an O vacancy near the interface of orthorhombic HfO2(100) on amorphous SiO2, 3.0 Å into the amorphous SiO2 from interface 1, at a site bonded to 2 Si | DFT-r2SCAN (remark: one site in one model; a metastable level in HSE06; the same calculation in HSE06 missed its lab check) | defect charge transition energy (+2/+1) above the valence band edge of orthorhombic HfO2 1.80 eV | defect charge transition energy (+1/0) above the valence band edge of orthorhombic HfO2 1.11 eV